Calculated properties

At the SG4 level, lutetium at the lanthanum position in orthorhombic lanthanum platinum gallium silicide (La2Pt3GaSi4) (space group C222) (1 of 6 replaced) (remark: doubtful: it includes the strain energy of another functional's geometry) shows a ΔE_sub of 0.80 eV.

At the DFT (LDA) level, potassium at the strontium position in tetragonal strontium ruthenium rhodium phosphide (SrRuRhP2) (space group I-4m2) (1 of 5 replaced) (remark: doubtful: it includes the strain energy of another functional's geometry) shows a ΔE_sub of 1.46 eV.

According to DFT (r2SCAN), cobalt at the silicon position in linzhiite (FeSi2) (1 of 16 replaced) has a ΔE_sub of 0.70 eV.

According to DFT (r2SCAN), oxygen at the carbon position in tetragonal Ti2VCN2 (space group I4mm) (1 of 5 replaced) has a ΔE_sub of -4.10 eV.